Calculated properties

Formula, Symmetry, System, Functional, Remark, Result, experiment
perovskite barium stannate, -, -, PBE, -, electron band mass 0.17 m0, "BaSnO3 (cubic perovskite, Pm-3m): electron mass = 0.19 m_e (film, 1.6e+19 carriers per cm³, n-type doped)"
trigonal Hg4SSe3, "P3m1, no. 156", "ε_biax = +2.4% in the (0001) plane, all other strains zero", HSE06, -, calculated band gap 0.00 eV, -
BaSrZr2O6, P4/mmm, -, PBE, -, atomic volume 14.8 Å3/atom, -
hexagonal VMoN2, "P-6m2, no. 187", under biaxial strain of +2% in the (0001) plane, LDA, -, DOS within ~0.2 eV of E_F 0.558 states/eV per atom; strain energy 16.08 meV per atom; mean in-plane normal stress in the tension-positive convention 13.45 GPa, -
PtHg2, P4/mmm, -1.5% uniaxial strain along [110], WC, -, DOS within ~0.2 eV of E_F 0.341 states/eV per atom, -
monoclinic MnFe3B4, "Pm, no. 6", under biaxial strain of -2% in the (001) plane, PBEsol, -, net magnetic moment μ 0.68 μB/atom, -
La3ScAl2O9, Cmmm, -, MACE-MPA-0 (machine-learned potential), without LO-TO splitting, ω_max(Γ) 739 cm-1, -
NbWTe4, -, "2D sheet, uniaxial strain ε_yy = +0.75%, y in-plane and ⊥ shortest lattice vector", PBE, -, "DOS within ~0.2 eV of E_F 0.667 states/eV per atom; strain energy 0.576 meV per atom; in-plane uniaxial stress (+ tensile, − compressive) 0.628 N/m", -